Calculated properties

Calculations on the random-alloy phase of ScTa₀.₆₅Nb₀.₃₅O₄ (space group P2/c) with r2SCAN yield an energy of formation of -3.4 eV/atom.

Calculations on the random-alloy phase of Zr₃Ge₀.₇₅As₀.₂₅ (space group P4₂/n) with r2SCAN yield an energy of formation of -0.7 eV/atom.

Calculations on Li2PdBr6 (space group P-31m) with r2SCAN+rVV10 yield an energy of formation of -0.9 eV/atom.

Calculations on the random-alloy phase of Ti₀.₇₅Cr₀.₂₅N (space group Fm3̄m) with r2SCAN yield an energy of formation of -1.6 eV/atom.

Calculations on the random-alloy phase of W₀.₃₈₁Pt₀.₆₁₉Se₂ (space group P3̄m1) with r2SCAN+rVV10 yield an energy of formation of -0.4 eV/atom.

Calculations on a random alloy of Gd0.25Y0.75VO4 (space group I41/amd) with r2SCAN yield an energy of formation of -3.3 eV/atom.

With r2SCAN+rVV10, we obtain for Sr2NiGe (space group R3m) an energy of formation of -0.4 eV/atom.

With r2SCAN, we obtain for the random-alloy phase of BaBi₀.₅Zr₀.₅O₃ (space group Pm3̄m) an energy of formation of -2.8 eV/atom.

Calculations on the random-alloy phase of Zn₀.₃₇₅Mg₀.₆₂₅Se (space group P6₃mc) with r2SCAN+rVV10 yield an energy of formation of -1.2 eV/atom.

With r2SCAN, we obtain for wurtz-stannite AgCd₂GaS₄ an energy of formation of -0.7 eV/atom.

Calculations on the random-alloy phase of As₀.₂Bi₁.₈Te₃ (space group R3̄m) with r2SCAN+rVV10 yield an energy of formation of -0.2 eV/atom.

Calculations on the random-alloy phase of Dy₁.₅Lu₀.₅O₃ (space group Ia3̄) with r2SCAN yield an energy of formation of -3.9 eV/atom.

Calculations on monoclinic Rh₂TiTe₃ (space group P2₁/m) with r2SCAN+rVV10 yield an energy of formation of -0.5 eV/atom.

With r2SCAN+rVV10, we obtain for rhombohedral PuHBrCl (space group R3m) an energy of formation of -1.7 eV/atom.

With r2SCAN, we obtain for a random alloy of AgGaS1.792Se0.208 (space group I-42d) an energy of formation of -0.6 eV/atom.

Calculations on Ta4C3N (space group Pm-3m) with r2SCAN yield an energy of formation of -0.8 eV/atom.

With r2SCAN, we obtain for the random-alloy phase of Hf₀.₂₆₂Sn₀.₇₃₈O₂ (space group P4₂/mnm) an energy of formation of -2.4 eV/atom.

With r2SCAN, we obtain for the random-alloy phase of ScPd₂Sn₀.₇₅Al₀.₂₅ (space group Fm3̄m) an energy of formation of -0.9 eV/atom.

With r2SCAN, we obtain for m-LaNbO₄ an energy of formation of -3.4 eV/atom.

Calculations on the random-alloy phase of Ca₂GaAlO₅ (space group Ima2) with r2SCAN yield an energy of formation of -3.0 eV/atom.

With r2SCAN+U, we obtain for the random-alloy phase of Mg₀.₅Co₀.₅F₂ (space group P4₂/mnm) an energy of formation of -3.1 eV/atom.

With r2SCAN, we obtain for the random-alloy phase of V₀.₂₅In₀.₇₅N (space group P6₃mc) an energy of formation of -0.3 eV/atom.

With r2SCAN, we obtain for the random-alloy phase of Ge₀.₁₀₉Si₀.₈₉₁ (space group Fd3̄m) an energy of formation of 0.0 eV/atom.

Calculations on monoclinic Hf₆N₅ (space group C2/m) with r2SCAN yield an energy of formation of -1.7 eV/atom.